[HSE06 on r2SCAN geometries] a-InGaZnO4 (low density, 4.75 g/cc), O atom (bonded to 1 In, 1 Ga and 1 Zn at 1.83 to 2.09 Å), quenched structure 8, no defects (remark: such values missed their lab check; a learned potential made the glass): NQCC C_Q for ¹⁷O = -3.42 MHz
[transition-state theory on r2SCAN+rVV10] SiOCH, modeled as methylated amorphous SiO2 with 2.8 Si-CH3 and 1.4 OH per nm², MoCl5 adsorbed, supercell area of 1.45 nm² (remark: not checked against measurements; one patch of a glass that a learned potential made; the slab may have a lower form): Arrhenius E_des for intact molecular desorption at 250 °C = 0.69 eV, log10 of the prefactor of molecular desorption in s⁻¹ at 250 °C = 17.5, log10[k_des,mol (s⁻¹)] at 150 °C = 9.2, log10[k_des,mol (s⁻¹)] at 250 °C = 10.8, log10[k_des,mol (s⁻¹)] at 350 °C = 11.9, log10[k_des,mol (s⁻¹)] at 450 °C = 12.6